Q: What does PBEsol on r²SCAN geometries give for vacancy-mediated Co diffusion in hexagonal TiB2 (space group P6/mmm, No. 191) (Ti-substitutional, in a pair with V_Ti, rich limits at Δμi = 0 or zero vacancy formation energy, whichever is reached first, without other compounds) (remark: the same calculation in r2SCAN missed its lab check; may not be converged with the cell's size; diffusion in real samples may be far faster)?
A: The Q with thermal equilibrium vacancies (Ti-rich limit) is 10.58 eV and the Q with thermal equilibrium vacancies (B-rich limit) is 7.19 eV.

Q: What does optB86b-vdW on r²SCAN geometries give for vacancy-mediated Cu diffusion in cubic RuAl (space group Pm-3m, No. 221) (Al-substitutional, in a pair with V_Al, rich limits at Δμi = 0 or zero vacancy formation energy, whichever is reached first, without other compounds) (remark: the same calculation in r2SCAN missed its lab check; a structure wasn't relaxed in its final electronic state; an upper bound; the vacancy wasn't relaxed in its final electronic state; diffusion in real samples may be far faster)?
A: The Q with thermal equilibrium vacancies (Ru-rich limit) is 5.33 eV and the Q with thermal equilibrium vacancies (Al-rich limit) is 6.59 eV.

Task: estimate the r2SCAN result for Ni migration by the vacancy mechanism in W2C (space group P-31m) (on W's site, paired with a vacancy of W, rich limits set by the pure elements or spontaneous vacancies, ignoring other compounds) (remark: this method missed its lab check; diffusion in real samples may be far faster).
Answer: Q with thermal equilibrium vacancies (W-rich limit) 3.95 eV and Q with thermal equilibrium vacancies (C-rich limit) 3.91 eV

Task: estimate the r2SCAN result for Si migration by the vacancy mechanism in CoSi2 (space group Fm-3m) (self-diffusion, rich limits set by the pure elements or spontaneous vacancies, ignoring other compounds) (remark: this method missed its lab check; an upper bound; diffusion in real samples may be far faster).
Answer: Q with thermal equilibrium vacancies (Co-rich limit) 3.66 eV and Q with thermal equilibrium vacancies (Si-rich limit) 4.27 eV